Computed values

MgY2HfO6 (space group R-3) was studied in r2SCAN0, where its calculated lowest direct band-gap energy E_dir equals 7.344 eV. C17Fe5NiO16 (space group P-1) was studied in DFT (PBEsol), where its calculated lowest direct band-gap energy E_dir equals 1.734 eV. In2SSe2 (space group Cc) was studied in DFT (PBEsol), where its calculated lowest direct band-gap energy E_dir equals 0.865 eV. HfSeTe (space group I212121) was studied in GW (G0W0@PBEsol), where its calculated lowest direct band-gap energy E_dir equals 2.753 eV.